DFT results

## BaAg2SnSe4 (space group #23), silver vacancy
HSE06 hybrid DFT results
charge-state transition level (0/−) referenced to the VBM: 0.03 eV
charge-state transition level (0/−) under the CBM: 0.83 eV

## AgZn2InTe4 (space group #121), magnesium replacing indium
r²SCAN+rVV10 with HSE06 band edges results
charge-state transition level (0/−) referenced to the VBM: 0.05 eV
charge-state transition level (0/−) under the CBM: 1.48 eV

## Ba2CaC6O6N6 (space group R-3), La on Ca's site
r²SCAN with HSE06 band edges results
remark: further charges may be stable
charge-state transition level (+/−) referenced to the VBM: 4.94 eV
charge-state transition level (+/−) under the CBM: 1.09 eV
charge-state transition level (−/2−) referenced to the VBM: 5.65 eV
charge-state transition level (−/2−) under the CBM: 0.38 eV
charge-state transition level (2−/3−) referenced to the VBM: 5.73 eV
charge-state transition level (2−/3−) under the CBM: 0.30 eV

## HfZrO4 (space group #7), pair made of an oxygen vacancy and a hafnium vacancy, an ordered alloy
r2SCAN meta-GGA results
charge-state transition level (2−/3−) referenced to the VBM: 4.14 eV

## beta-Ga2O3, pair made of a gallium vacancy and indium replacing gallium
HSE06 hybrid DFT results
remark: In_Ga–v_Ga can rearrange into a lower defect
charge-state transition level (0/−) referenced to the VBM: 1.18 eV
charge-state transition level (0/−) under the CBM: 3.00 eV
charge-state transition level (−/2−) referenced to the VBM: 2.10 eV
charge-state transition level (−/2−) under the CBM: 2.08 eV

## Ta2Pd3Se8 (space group #55), interstitial palladium
HSE06 hybrid DFT results
remark: further charges may be stable
charge-state transition level (+/0) referenced to the VBM: 0.55 eV
charge-state transition level (+/0) under the CBM: 0.68 eV

## ScPSe3S (space group #2), bromine replacing selenium, site 2i at 0.41 0.26 0.37
HSE06 hybrid DFT results
charge-state transition level (+/0) referenced to the VBM: 1.35 eV
charge-state transition level (+/0) under the CBM: 0.66 eV
charge-state transition level (0/−) referenced to the VBM: 1.41 eV
charge-state transition level (0/−) under the CBM: 0.59 eV

## monoclinic ZrO2 (space group P21/c), Ta on Zr's site next to a vacancy of O
HSE06 hybrid DFT results
charge-state transition level (3+/2+) referenced to the VBM: 3.41 eV
charge-state transition level (3+/2+) under the CBM: 1.80 eV
charge-state transition level (2+/+) referenced to the VBM: 3.61 eV
charge-state transition level (2+/+) under the CBM: 1.59 eV
charge-state transition level (+/0) referenced to the VBM: 4.36 eV
charge-state transition level (+/0) under the CBM: 0.85 eV